{"compound": "ordered Sn0.1Ge0.1Si0.8", "space_group": "Cm", "method": "DFT-r2SCAN", "directionally averaged hole effective mass (harmonic mean) [m0]": 0.214}
{"compound": "Mg2CdZnTe4", "space_group": "I-42m", "system": "Sb_Cd center, sublattice concentration 1/4", "method": "DFT-HSE06", "remark": "doubtful", "cell spin magnetic moment [μB]": 0.500, "highest spin moment of any atom [μB]": 0.212}
{"compound": "trirutile Ta2VO6", "system": "Lu_Ta center, sublattice concentration 1/8", "method": "PBE0", "remark": "not the ground state; doubtful", "computed widest gap in the density of states around E_F [eV]": 1.650}
{"compound": "MnSn4Te5", "space_group": "I4", "system": "(110) surface plane, t_film = 13.8 Å", "method": "r2SCAN+rVV10", "remark": "not the ground state", "highest spin moment of any atom [μB]": 4.545}
{"compound": "Mn2CoAl", "space_group": "F-43m", "system": "Rh_Co center, sublattice concentration 1/8", "method": "vdW-DF-cx", "remark": "doubtful: the moment doesn't fit the electron count, so bands are partly filled on this k-mesh", "cell spin magnetic moment [μB]": 56.41, "highest spin moment of any atom [μB]": 3.224}
{"compound": "Y3Sc2", "space_group": "R-3m", "system": "(11-20) surface plane, t_film = 5.1 Å", "method": "DFT-HSE06", "remark": "doubtful: it includes the strain energy of another functional's geometry", "surface energy σ [J/m2]": 1.1}
{"compound": "TiSiO4", "space_group": "P63mc", "method": "DFT-PBEsol", "computed electronic band gap [eV]": 4.1}
{"compound": "NbMo4", "space_group": "I4/m", "system": "(101) surface, 8.6 Å film", "method": "DFT-HSE06", "WF [eV]": 3.7}
{"compound": "InGa2PAs2", "space_group": "Cm", "system": "neutral v_P center, 36-site supercell, all Δμ = 0 relative to the elemental phases", "method": "MACE-MPA-0 (machine-learned potential)", "formation enthalpy [eV]": 2.4}
{"compound": "SrPdSb", "space_group": "P6_3/mmc", "method": "DFT-HSE06", "density of states N(E) averaged over approximately E_F ± 0.4 eV [states/eV per atom]": 0.676}
{"compound": "kesterite Cu2ZnGeTe4", "method": "DFT-PBEsol", "E_f [eV per atom]": -0.1}
{"compound": "Sc5GeS5", "space_group": "C2/m", "system": "Cl_S center (site 2 of 3), sublattice concentration 1/20", "method": "DFT-HSE06", "substitution energy E_sub [eV]": 0.9}
{"compound": "SrGa6", "space_group": "P4/nbm", "system": "(101) surface plane, t_film = 4.8 Å", "method": "DFT-HSE06", "remark": "doubtful: it includes the strain energy of another functional's geometry", "surface energy σ [J/m2]": 0.6}
{"compound": "RuAl2", "space_group": "I4/mmm", "method": "rVV10", "computed energy gap between occupied and unoccupied states [eV]": 0.000}
{"compound": "Hf3VSe6Te2", "space_group": "Pm", "method": "r2SCAN+D3(BJ)", "E_f [eV per atom]": -1.2}
{"compound": "Li2CaHfF8", "space_group": "I-4", "system": "Zn_Li center (site 2 of 2), sublattice concentration 1/4", "method": "PET-OMat-S (machine-learned potential)", "substitution energy E_sub [eV]": 4.9}